Calculated properties

G₀W₀@r2SCAN, with the vacuum from r2SCAN gives the (3-2-12) surface of Sr6MgHf(BO3)6 in R-3 (remark: about 2.0 eV less on a face of like energy) a G0W0 electron affinity of 0.14 eV and an IP (G0W0, most stable surface) of 8.07 eV. r2SCAN gives the (321) facet of PtV7 in Im-3m a surface energy γ of 2.97 J m-2. r2SCAN+U predicts that SnFe6ZnCa8Si16O48 in C2 has an E_f of -2.90 eV per atom. r2SCAN predicts that half-Heusler CdCuSb has a cell volume per atom of 20.9 A^3/atom. r2SCAN+rVV10 predicts that the (100) facet of AgPS in I-4 has a surface energy γ of 0.28 J m-2. r2SCAN predicts that Ba3SbBO3 in P63/mmc has an E_f of -2.54 eV per atom. r2SCAN+rVV10 predicts that the (113) surface of Au2TlBi2 in P4/nmm (remark: perhaps lowered by a distortion) has a surface energy γ of 0.43 J m-2. r2SCAN+rVV10 predicts that Ba2ZrO3 in Immm has a D_calc of 6.06 g/cm3, a signed distance to the hull of all other phases (positive above) of 115 meV per atom, a cohesive energy of 6.10 eV per atom and a DOS(EF) of 0.13 per eV per atom.